Simulation summary

crystal  symmetry  case  theory  remark  surface formation energy [J m-2]
LiScGeO4  Pnma  (121) surface  r²SCAN  -  1.17
Mn₈Ir(001)  I4/mmm, tetragonal  -  r²SCAN  -  1.96
La₂Al₂Ge₃(111)  C2/m, monoclinic  -  r2SCAN+rVV10  -  1.01
MgCdSn₂P₄(105)  I-4, tetragonal  -  r²SCAN  may be polar  0.90
TiTaN(01-12)  P3m1, trigonal  -  r²SCAN  -  2.85
MnFe₂Co₃(203)  P4/mmm, tetragonal  -  r²SCAN  -  2.82
Ti₃PbN(021)  Cmcm, orthorhombic  -  r²SCAN  -  1.71
Cu₂InAlS₄(102)  I-4, tetragonal  -  r²SCAN  -  0.64